First-principles data

We ran SevenNet-0 (machine-learned potential) on neutral antisite Ca on the In sublattice (CaIn) in tetragonal Ca2InBi5 (I4/mmm, #139) (32-atom supercell, referenced to the pure elements) and found that its formation enthalpy is -1.3 eV.